Computed values

## a-SiO2 slab with 4.1 surface OH per nm², reaction [C2H3O2]* + RuCpEt(CO)2 → [C2H3O2]Ru(C5H5)Et(CO)* + CO (RuCpEt(CO)2 = dicarbonyl(cyclopentadienyl)(ethyl)ruthenium) at a full inhibitor layer of acetic acid (bound by AcOH + OH* → C2H3O2* + H2O; 3.4 per nm²), supercell area of 1.45 nm²
r2SCAN+rVV10 results
remark: an unconfirmed saddle; one patch of a glass that a learned potential made; the slab has a lower form
Bader charge of the reacting O atom at the transition state: -1.21 e
Bader charge of the reacting Ru atom at the transition state: 0.91 e
Bader charge of the reacting C atom at the transition state: 1.05 e